According to r2SCAN+D3(BJ), orthorhombic LaIBr2 [Cmc2_1] (under uniaxial strain of +2% in the [100] direction) has a strain energy of 1.995 meV atom⁻¹ and a longitudinal stress in uniaxial tension (+) or compression (−) of 0.916 GPa. According to DFT-PBEsol, tetragonal Cr2Tl [I4/mmm] has an average volume per atom of 14.6 Å³ per atom. At the PBE0 level, tetragonal Sr2SeH2 [I4/mmm] shows a calculated energy band gap of 3.82 eV. According to DFT (LDA), orthorhombic AuAlSeS [Pma2] has an E_form of -0.62 eV/atom. At the PET-OMAD-S (machine-learned potential) level, tetragonal Mg3Zr [P4/mmm] shows an isotropic shear modulus μ (Hill approximation) of 31.63 GPa, a Hill-averaged Young's modulus of 77.65 GPa, an elastic constant C11 of 80.30 GPa, an elastic constant C12 of 37.88 GPa, an elastic constant C13 of 34.77 GPa and an elastic constant C33 of 58.44 GPa. According to DSH, trigonal Y2In3Ga3N8 [P3m1] has a calculated energy band gap of 1.81 eV. According to PET-OMat-S (machine-learned potential), trigonal In2GaP2Sb [P3m1] has an elastic constant C44 of 24.11 GPa, a ν (Hill average) of 0.292, an empirical Vickers hardness estimate of 3.602 GPa, a longitudinal sound velocity vl (polycrystalline) of 4.103 km s⁻¹, a S-wave velocity of the polycrystalline material of 2.223 km s⁻¹ and an elastic Debye temperature θD of 244.1 K. According to DFT-PBEsol, tetragonal SrAcInO4 [I4mm] (remark: without LO-TO splitting) has a highest-frequency Γ mode without LO–TO splitting of 681 cm-1.